Calculated properties

1. vacant oxygen site near the boundary between the Al₂O₃ overlayer and arsenic-terminated GaAs(001), 2.2 Å inside the amorphous Al₂O₃ layer from interface 1, the top As-terminated (001) GaAs face, 4 Al neighbours bonded: HSE06 hybrid DFT (remark: one site in one model; a metastable level; includes a wider rearrangement of the stack; not converged with the cell's size; this method missed its lab check) transition level above valence band of GaAs (+1/0) 0.24 eV, transition level below conduction band of GaAs (+1/0) 1.01 eV, transition level above valence band of amorphous Al2O3 (+1/0) 4.19 eV, transition level below conduction band of amorphous Al2O3 (+1/0) 1.24 eV